Simulation summary

Q: What does r2SCAN give for Sb at a Σ = 5 (001) twist boundary in fcc Cu (replacing the most tightly squeezed copper atom, one solute atom for every 0.64 nm²) (remark: this method missed its lab check)?
A: The E_seg vs. substitutional solute in bulk Cu (E_seg < 0: segregation favored) is -0.71 eV.